Simulation summary

HSE predicts that ScAl7C32N16H32Br24 [C2] has a calculated band gap of 3.6 eV.

r²SCAN gives Ba2Si [Pnma] a mean atomic volume of 39 A^3/atom.

r²SCAN+rVV10 gives C2H6P2S6 [P2_1/c] a shear modulus μ of 7 GPa and a Young's modulus of elasticity of 17 GPa.

r²SCAN gives the (11-20) surface plane of LaPd2Ga3 [P6/mmm] a specific surface energy of 1.2 J/m^2.

r²SCAN+rVV10 gives Ba4Pt [P2/m] a formation energy per atom of -0.4 eV per atom.

r²SCAN gives alpha-Zn2V2O7 a density ρ of 3.95 g/cm³, a ΔE vs. competing phases of -20 meV per atom and a cohesive energy per atom of 5.15 eV per atom.

derived from HSE06, and from the study of doping limits (r²SCAN+rVV10, against HSE06's band edges) gives Al5Sb3Te3 [Cm] a separation of the n-type and p-type Fermi-level pinning energies of 0.60 eV.

r²SCAN+rVV10 predicts that the (331) surface of C15 ScAl2 [Fd-3m] has a specific surface energy of 1.7 J/m^2.

r²SCAN gives Sc3Zr2Sb3 [P63/mcm] a formation energy per atom of -0.9 eV per atom.

r²SCAN+rVV10 predicts that the (021) surface of CsAuTe2Se [C2/c] (remark: perhaps lowered by a distortion) has a specific surface energy of 0.2 J/m^2.

r²SCAN predicts that the (01-2) surface plane of AgHf14ZrO32 [P1] has a specific surface energy of 1.5 J/m^2.

the study of adsorption in HSE06+D4 (starting from r²SCAN's structures) predicts that the (100) surface plane of Mg2TeO5 [C2/c] has a HSE06-D4 E_ad of H of -0.221 eV.

GGA-PBEsol gives CoNiSi4 [R-3m] a shear modulus μ of 82 GPa and a Young's modulus of elasticity of 215 GPa.

r²SCAN+rVV10 predicts that Y5As2Se [Pnma] has a shear modulus μ of 35 GPa and a Young's modulus of elasticity of 91 GPa.

r²SCAN gives Ag2HgSiS4 [I-42m] a density ρ of 5.31 g/cm³, a ΔE vs. competing phases of 11 meV per atom and a cohesive energy per atom of 3.24 eV per atom.

BEEF-vdW, on RPBE's structures predicts that the (100) surface plane of MnPdTe4 [C2/m] has an OOH adsorption energy (BEEF-vdW) of 4.59 eV.

r²SCAN predicts that the (101) surface plane of Cs3W2N5 [I4_1] (remark: may be polar) has a specific surface energy of 0.8 J/m^2.

r²SCAN predicts that a neutral S monovacancy in BaGa2GeS6 [P1] has a change in net spin moment caused by a single vacancy of 0.00 μ_B.

r²SCAN predicts that BaCu2Ge [P6_3/mmc] has a magnetic moment of 0.0 μB/atom.

the study of a defect (r²SCAN, against HSE06's band edges) gives Rh on the Ru site in B20 RuSi a ΔH_f of the defect at E_F = E_VBM + E_g/2 in its most favorable growth limit of 0.33 eV.

HSE gives GdCuO3 [Pnma] a calculated direct band gap of 1.66 eV and a density ρ of 7.59 g/cm³.

r²SCAN gives LuZnGe2 [P4/mmm] a calculated band gap of 0.0 eV.

r²SCAN predicts that CuMg2InSe4 [I-42m] has a density ρ of 4.43 g/cm³, a ΔE vs. competing phases of 20 meV per atom and a cohesive energy per atom of 3.47 eV per atom.

HSE06, as a correction to r²SCAN+rVV10 predicts that the (10-10) surface plane of Li2Co3NbO8 [P6_3mc] has an ionization energy (HSE06) of 6.46 eV and a HSE06 electron affinity of 3.00 eV.

the study of a defect (r²SCAN+rVV10, against HSE06's band edges) gives N at an interstitial site in Ca4Bi2O [I4/mmm] a ΔH_f of the defect at E_F = E_VBM + E_g/2 in its most favorable growth limit of 1.75 eV and a ΔE_f of the interstitial (E_F at mid-gap, μ of the pure element) of 0.72 eV.

r²SCAN predicts that Zn2GeSiP4 [I-4] has a bulk modulus K of 89 GPa.

DD-r²SCANH with spin-orbit coupling predicts that NaGaTe2 [I4/mcm] has a calculated band gap of 0.9 eV.

r²SCAN gives Fe3PdSb8 [P2/m] a density ρ of 8.07 g/cm³, a ΔE vs. competing phases of 58 meV per atom, a cohesive energy per atom of 3.24 eV per atom and a D(E_F) of 0.18 per eV per atom.

r²SCAN+rVV10 predicts that BaGa2SiSe6 [P1] has a mean atomic volume of 26 A^3/atom.

r²SCAN predicts that the (111) surface of L12 Mn3Ge [Pm-3m] (remark: on the first side of (111), next to Mn) has an energy barrier for NH3 dissociation from the molecularly adsorbed state (r²SCAN) of 0.99 eV, a r²SCAN barrier height E_b for dissociative chemisorption of gaseous NH3 of 0.28 eV, a r²SCAN co-adsorption energy of adjacent NH3 fragments of -1.52 eV and a NH3 dissociation TS energy (r2SCAN) of 0.275 eV.

r²SCAN gives the (100) surface plane of Hf6Pt7Al16 [Fm-3m] a specific surface energy of 2.0 J/m^2.

r²SCAN predicts that Hg4SeS3 [Pmn21] has a mean atomic volume of 27 A^3/atom.